Computed values

Formula, System, Method, Remark, Segregation energy from the film's middle (negative if favorable) [eV per La]
freestanding (-111)-oriented monoclinic Hf0.5Zr0.5O2 (P21/c) thin film with a thickness of 6 cation layers, "Hf and Zr in alternate planes, bare, doped with 2 La for Hf and 1 O vacancy per 44 Å² cell, dopants in the outermost cation layer", one-shot HSE06 on r2SCAN+rVV10 orbitals and geometries, the same calculation in r2SCAN+rVV10 missed its lab check, -1.537
"substrate-free HfO2 film 6 cation layers thick, cut parallel to the (101) plane of the tetragonal P42/nmc crystal", "indexed on a 3.6 × 3.6 × 5.2 Å cell, bare, doped with 1 La for Hf and 1 F for O per 45 Å² cell, dopants in the second cation layer", LDA on r2SCAN+rVV10 geometries, the same calculation in r2SCAN+rVV10 missed its lab check; the doped film is only metastable; the doped film is only metastable with the dopants in the middle, -0.592
"substrate-free ZrO2 film 6 cation layers thick, cut parallel to the (101) plane of the tetragonal P42/nmc crystal", "indexed on a 3.6 × 3.6 × 5.2 Å cell, bare, doped with 2 La for Zr and 1 O vacancy per 45 Å² cell, dopants in the second cation layer", r2SCAN+rVV10, this method missed its lab check; the doped film is only metastable; the doped film is only metastable with the dopants in the middle, -0.414